Computed values

formula, case, functional, remark, nuclear stopping cross section (at 246 eV) [eV Å²], nuclear stopping cross section (at 739 eV) [eV Å²], nuclear stopping cross section (at 2464 eV) [eV Å²], nuclear stopping cross section (at 7393 eV) [eV Å²]
an isolated pair of neutral Ca and Ni atoms, "lowest electronic state found, classical scattering by the repulsive part of the potential, Ni striking Ca at rest, by laboratory energy", scalar-relativistic r²SCAN, not checked against measurements, 356, 652, 1190, 1760